Computed values

A suspended (101̄0)-oriented film, 3.08 nm in thickness, of molybdenum phosphide MoP (#187) (22 atomic planes, asymmetric terminations, upper face ending in P, 300 K, conduction in the [0001] direction, site-projected within atomic spheres) was studied in r2SCAN meta-GGA, where its share of the ballistic conductance (layer 1 from the top, P) equals 2.0 %, its share of the ballistic conductance (layer 2 from the top, Mo) equals 13.6 %, its share of the ballistic conductance (layer 3 from the top, P) equals 0.8 %, its share of the ballistic conductance (layer 4 from the top, Mo) equals 7.8 %, its share of the ballistic conductance (layer 5 from the top, P) equals 0.7 % and its share of the ballistic conductance (layer 6 from the top, Mo) equals 7.8 %.
Interstitial W in monoclinic HfO2 (P21/c) (charge +1, spin 1/2, about C1 symmetry, nucleus: O with 4 Hf at 2.15 to 2.42 Å and 1 W at 2.20 Å, 2.2 Å from the atom with the most spin) was studied in HSE06 hybrid DFT, where its isotropic ¹⁷O hyperfine coupling a equals -5.87 MHz, its axial ¹⁷O hyperfine coupling b (A∥ = a + 2b) equals -3.06 MHz, its quadrupole coupling eQVzz/h of ¹⁷O equals -2.41 MHz, its field-gradient asymmetry η equals 0.37, its net spin on the atom (in its Voronoi cell) equals 0.029 electrons and its net s spin on the atom (in its PAW sphere) equals 0.001 electrons.
the reaction CHCHCHO* → CCHCHO* + H* on Cu(111) was studied in rev-vdW-DF2 (remark: this method missed its lab check), where its activation barrier from the adsorbed reactant equals 0.99 eV.
Substitutional Sn on the Si site at a perfect 60° dislocation in Si (#227) (Burgers vector 1/2⟨110⟩, line along ⟨110⟩, glide plane (111), core structure: glide set, with a 5/7 ring and its core atoms paired along the line, one defect per 15.4 Å of line) was studied in r2SCAN meta-GGA (remark: this method missed its lab check; the clean dislocation would itself be charged), where its binding energy to the dislocation (positive if they attract, charge 0) equals 0.81 eV.
Within CCSD(T)//ωB97X-D3(BJ), gaseous SiMe2(iPr) (name: isopropyldimethylsilicon) is found to have an adiabatic electron affinity of 1.05 eV.
Within RPBE on r²SCAN geometries, Nb at an Ta site in a-Ru₅₀Ta₅₀ (mean of the per-site values) (remark: the same calculation in r2SCAN missed its lab check; a learned potential made the glass; only 2 sites gave a value; sites were chosen for an easy hop of the host's atom) is found to have an activation energy of the vacancy hop relative to Ta's own (barrier difference less binding) of -0.04 eV.
[NbO(C₂H₆O₇P₂)(OH)(H₂O)₂]⁰(aq) (distorted octahedral, singlet, ligand bound by 2 phosphoryl O, protonated at alcohol O and phosphoryl O ×2; ligand, in any protonation state: 1-hydroxyethane-1,1-diphosphonate) was studied in B3LYP-D4/C-PCM with no outer waters, where its O-H bond length of the most positive H equals 0.973 Å, its zero-point energy equals 458.0 kJ/mol and its coordination number of Nb equals 6.
A surface Si atom (bonded to O and 2 C, and to F of the adsorbate; 1.4 Å below the adsorbate-free surface's top heavy atom; one of 2 alike) beside reacted ClF3 (split into CH3Cl (with CH3 from the slab, with no bond to the surface), CH3F (with CH3 from the slab, with no bond to the surface) and 2 × F (on Si)) on trimethylsilylated α-cristobalite SiO₂(101) (2.4 OSiMe3/nm², 2.4 OH/nm²) (adsorption density 0.61 nm⁻²) was studied in r²SCAN on r²SCAN+rVV10 geometries (remark: one of several forms of this termination; other products may be lower), where its Bader charge of Si (ground state) equals 3.02 e and its Bader charge of Si (with the core hole, counting its charge) equals 2.57 e.
Within HSE06 hybrid DFT, regular O site near the interface between amorphous InGaZn₄O₇ and amorphous Al₂O₃ on top of it (0.4 Å into the amorphous Al2O3 from interface 2, total charge +1, reaction: O-H → H on another O, sought towards the channel's middle) (remark: one path at one site in one model; not checked against measurements) is found to have a forward barrier of 0.34 eV, a reverse barrier of 0.61 eV and a reaction energy (final less initial state) of -0.27 eV.
A substitutional F impurity at the O site paired with a substitutional N impurity at the O site (FO–NO) in hafnium zirconium oxide HfZrO₄ (#7) (polar orthorhombic phase, Hf and Zr in alternate (001) planes, charge +2, on the O site with 2 Hf at 2.04 to 2.13 Å and 1 Zr at 2.17 Å and the O site with 2 Zr at 2.04 to 2.16 Å and 1 Hf at 2.13 Å, atom: F with 2 Hf at 2.15 to 2.23 Å, 1 Zr at 2.38 Å and 4 O at 2.51 to 2.71 Å, part of the defect) was studied in r²SCAN ΔSCF (remark: such values missed their lab check, which had only other elements), where its core-level F 1s binding-energy shift (relative to F on O's site at charge +1) equals -0.02 eV, its initial-state part of the F 1s shift (relative to F on O's site at charge +1) equals -0.02 eV and its final-state (screening) part of the F 1s shift (relative to F on O's site at charge +1) equals 0.00 eV.
Within HISS, a regular Si-O bond near the interface of amorphous SiO2 on amorphous InGaZnO4 (model 2) (0.8 Å into the amorphous SiO2 from interface 2, total charge 0, reaction: Si-O + H2O → Si-OH + H-O) (remark: one path at one site in one model; an end point may not be fully relaxed; more than one step, with one saddle converged; not checked against measurements) is found to have an energy of the transition state relative to the neutral site alone and H2O in the gas of 1.24 eV.
Within LAK on r²SCAN geometries, a Zn atom (bonded to 4 O at 1.93 to 1.94 Å) in a-InGaZnO (In:Ga:Zn = 1:3:2) (sample 5, generated by quenching, no defect introduced) (remark: such values missed their lab check; a learned potential made the glass) is found to have a quadrupole coupling C_Q of ⁶⁷Zn of 12.0 MHz.
gaseous TaO(NH2)3 (name: triamidooxotantalum) was studied in binary-encounter-Bethe (BEB) theory on Hartree-Fock orbitals with an ωB97M-V threshold (remark: not checked against measurements; Hartree-Fock's electronic state may differ from DFT's), where its total electron-impact ionization cross section at 10 eV equals 0.109 Å², its total electron-impact ionization cross section at 12 eV equals 0.446 Å², its total electron-impact ionization cross section at 15 eV equals 1.66 Å², its total electron-impact ionization cross section at 20 eV equals 4.33 Å², its total electron-impact ionization cross section at 30 eV equals 8.31 Å² and its total electron-impact ionization cross section at 50 eV equals 11.8 Å².
Within CCSD(T)//ωB97X-D3(BJ), the gas-phase dissociative ionization e⁻ + MoMe3 → MoMe2⁺ + CH3 + 2 e⁻ (remark: not checked against measurements) is found to have a thermochemical threshold energy at 0 K of 9.97 eV.
heavily silicon-doped GaN (P63mc, 2.78% of the gallium replaced, 1.2×10²¹ dopant atoms/cm³) (non-SOC calculation, ordered array of neutral impurities, host at its undoped r2SCAN lattice constants) was studied in r2SCAN meta-GGA (remark: the same calculation in HSE06 missed its lab check), where its computed change in the band gap (undoped host with as many electrons in jellium) equals -0.023 eV, its rise of the absorption edge (undoped host with as many electrons in jellium) equals 1.509 eV, its optical effective mass (undoped host with as many electrons in jellium) equals 0.462 m_e and its unscreened plasma energy (undoped host with as many electrons in jellium) equals 1.91 eV.
Within r²SCAN+rVV10, benzotriazole adsorbed on a free monolayer of MoS2 (coverage 0.72 × 10¹⁴ cm⁻², molecular state) is found to have a net Bader charge on the adsorbate of 0.02 e and a vacuum level shift on adsorption of -0.09 eV.
Within r²SCAN+rVV10, one Kr atom in a-SiO₂ with OH:Si = 1:6 (Si₃₆O₇₅H₆ cell) (static, min.-energy site, 1 cell, d(center–nearest atom) = 3.16 Å in pristine glass, min. contact d(Kr···O) = 3.23 Å) (remark: the glass is a bond-switching model) is found to have a Bader charge of Kr of 0.02 e, a largest displacement of an atom of the glass of 0.13 Å and a strain energy of the glass of 0.03 eV.
Within r2SCAN meta-GGA, a substitutional O impurity at the C site (OC) in 4H-SiC (ground-state structure at each charge state q) (remark: not checked against measurements) is found to have a lowest principal value of the elastic dipole (positive if it expands the crystal) (charge +2, Fermi level at the valence band top) of -7.9 eV, a middle principal value of the elastic dipole (positive if it expands the crystal) (charge +2, Fermi level at the valence band top) of 1.5 eV and a highest principal value of the elastic dipole (positive if it expands the crystal) (charge +2, Fermi level at the valence band top) of 1.5 eV.
OH on the bare tantalum (110) surface (coverage 0.81 per nm², reacted: split into O (on Ta) and H (on Ta), 1 O-H bond opened) was studied in vdW-DF2 (remark: the same calculation in r2SCAN+rVV10 missed its lab check; other products may be lower), where its reactive adsorption energy from the gas (negative if exothermic) equals -6.25 eV.
Within r²SCAN + T-matrix and Boltzmann transport, a substitutional Ru impurity at the B site (RuB) in zinc-blende BP (#216) (charge state +1, free-carrier scattering neglected, defect concentration 1 × 10²⁰ cm⁻³) (remark: this method missed its lab check on dopants that give free carriers) is found to have a reduction of the lattice thermal conductivity at 300 K of 69 % and an added thermal resistivity at 300 K of 4.7 m K/kW.
a short-circuited Ir(111)/Hf₀.₅Zr₀.₅O₂(111)/Ir(111) capacitor with the film in the ferroelectric Pca2_1 phase (4 cation planes thick, ordered alloy, fcc Ir strained to fit the film, abrupt single-domain model, polarization counted from cubic fluorite, at the interface that the polarization points away from) was studied in r²SCAN+rVV10 (remark: not checked against measurements), where its areal density of contacts from the film's Zr to the electrode's Ir equals 13.3 per nm², its shortest length of contacts from the film's Zr to the electrode's Ir equals 3.06 Å and its mean length of contacts from the film's Zr to the electrode's Ir equals 3.39 Å.
An O atom (neighbours Ga at 1.85 Å (which has 5 O), In at 2.01 Å (5 O), In at 2.25 Å (6 O)) in amorphous indium-gallium oxide (1:1 In:Ga) (no defects, quench #1, broadening = 1 eV, energy calibrated to expt. ZnO peak) was studied in r²SCAN with a full core hole (remark: not checked against measurements; a learned potential made the glass), where its peak cross-section of the O K-edge absorption (1st of 5 peaks) equals 0.78 Mb, its peak cross-section of the O K-edge absorption (2nd of 5 peaks) equals 1.02 Mb, its peak cross-section of the O K-edge absorption (3rd of 5 peaks) equals 0.61 Mb, its peak cross-section of the O K-edge absorption (4th of 5 peaks) equals 0.57 Mb and its peak cross-section of the O K-edge absorption (5th of 5 peaks) equals 0.40 Mb.
SiH(NMe2)3 adsorbed on a free sheet of graphene (coverage 0.77 × 10¹⁴ cm⁻², molecular state) was studied in r²SCAN+rVV10, where its net Bader charge on the adsorbate equals 0.00 e and its work function change on adsorption equals 0.14 eV.
Within HSE06 hybrid DFT, La on Ge's site in GeSi3 (P-4m2) (an ordered alloy, with the pure elements as reservoirs) (remark: a hybrid suits this metal reservoir poorly; not checked against measurements) is found to have a formation energy with Fermi level in mid gap of 2.49 eV, a most stable charge with Fermi level in mid gap of -1 e, a formation energy with Fermi level at valence band top (charge +1) of 2.10 eV and a formation energy with Fermi level at valence band top (charge -1) of 2.95 eV.